Computed values

With LAK on r2SCAN geometries, we obtain for InSb (space group F-43m) doped with 4.5×10²⁰ cm⁻³ Mg occupying 3.12% of the In sublattice (periodically arranged neutral impurities, cell dimensions from r2SCAN+rVV10 for the undoped crystal, no spin-orbit interaction) (remark: not checked against measurements) a depth of EF below the valence-band edge for rigid undoped-host bands with the same hole count of 0.198 eV and a Fermi-level density of states N(EF) for the same number of holes in rigid host bands of 3.6e+21 per eV per cm³. Calculations on the etch step (*O)SiCl3 + Cl2(g) → *OCl + SiCl4(g) (Cl2 breaking the last Si-O back bond; once the site has reacted with 2 HCl) on (101) surface of α-cristobalite SiO2 with a single-silanol density of 4.9 nm⁻² (lateral cell size: 1.63 nm²) with HSE06-D3(BJ)//r2SCAN+rVV10 with a ωB97M-V cluster correction (remark: not checked against measurements) yield an E_ads = E(surface + reactant) − E(surface) − E(reactant) of -0.28 eV, an E_rxn (non-interacting products minus non-interacting reactants) of 1.59 eV, an energy change on forming the adsorbed products from the separated reactants of 1.20 eV and a desorption energy of the gas-phase product of 0.39 eV.